the gas-phase dissociation NbCl5(NMe3)⁺ (in loosely held pieces) → NbCl4(NMe3) + Cl⁺ by ωB97M-V//ωB97X-D3(BJ) (remark: not checked against measurements) -> dissociation energy at 0 K 7.27 eV
gas-phase dissociation Ti(C5Me5)H3⁺ (rearranged) → Ti(C5Me5)H2⁺ + H by ωB97M-V//ωB97X-D3(BJ) (remark: not checked against measurements) -> dissociation energy at 0 K 1.88 eV
the gas-phase dissociation MoCl5(hmds)⁺ (rearranged) → MoCl5 + hmds⁺ (rearranged), hmds: bis(trimethylsilyl)amido by ωB97M-V//ωB97X-D3(BJ) (remark: not checked against measurements; the ion is at best metastable) -> dissociation energy at 0 K -0.64 eV
gas-phase dissociation GeH3(hmds)⁺ → GeH2(hmds) + H⁺, hmds: bis(trimethylsilyl)amido by ωB97M-V//ωB97X-D3(BJ) (remark: not checked against measurements) -> dissociation energy at 0 K 8.83 eV
gas-phase dissociation Cr(CO)5(CNMe)⁺ → Cr(CO)5⁺ + CNMe, CNMe: methyl isocyanide by ωB97M-V//ωB97X-D3(BJ) (remark: not checked against measurements; far from the other functionals; the double hybrid and the other functionals disagree; a ground state's spin is unsure) -> dissociation energy at 0 K 2.34 eV
gas-phase dissociation TiH(iPr)3⁻ → Ti(iPr)3 + H⁻ by ωB97M-V//ωB97X-D3(BJ) (remark: not checked against measurements) -> dissociation energy at 0 K 3.01 eV
gas-phase dissociation TaCl2(OH)⁻ (rearranged) → TaCl(OH) + Cl⁻ by ωB97M-V//ωB97X-D3(BJ) (remark: not checked against measurements; a ground state's spin is unsure) -> dissociation energy at 0 K 2.36 eV
gas-phase dissociation CrO2(OH)(OtBu)⁺ → CrO(OH)(OtBu) + O⁺ by ωB97M-V//ωB97X-D3(BJ) (remark: not checked against measurements; the double hybrid and the other functionals disagree; the ion is at best metastable) -> dissociation energy at 0 K 8.00 eV
gas-phase dissociation V(SiMe3)Cl3⁻ → VCl3 + SiMe3⁻ by ωB97M-V//ωB97X-D3(BJ) (remark: not checked against measurements) -> dissociation energy at 0 K 4.05 eV
gas-phase dissociation NiH(iPr-amd)⁻ → Ni(iPr-amd)⁻ (rearranged) + H, iPr-amd: N,N'-diisopropylacetamidinato by ωB97M-V//ωB97X-D3(BJ) (remark: not checked against measurements; spin-contaminated; lacks the spin-orbit correction) -> dissociation energy at 0 K 3.28 eV
gas-phase dissociation PtCl2(cod)⁺ → PtCl(cod)⁺ + Cl, cod: 1,5-cyclooctadiene by ωB97M-V//ωB97X-D3(BJ) (remark: not checked against measurements) -> dissociation energy at 0 K 1.54 eV
gas-phase dissociation PH2(hmds)⁻ (in loosely held pieces) → PH(hmds)⁻ + H, hmds: bis(trimethylsilyl)amido by ωB97M-V//ωB97X-D3(BJ) (remark: not checked against measurements; the ion is at best metastable) -> dissociation energy at 0 K 1.58 eV
gas-phase dissociation PdCl2(tmeda)⁻ → PdCl(tmeda)⁻ (rearranged) + Cl, tmeda: tetramethylethylenediamine by ωB97M-V//ωB97X-D3(BJ) (remark: not checked against measurements) -> dissociation energy at 0 K 3.83 eV
gas-phase dissociation IrCp(vtms)⁺ → Ir(vtms) + Cp⁺, vtms: vinyltrimethylsilane by ωB97M-V//ωB97X-D3(BJ) (remark: not checked against measurements) -> dissociation energy at 0 K 6.30 eV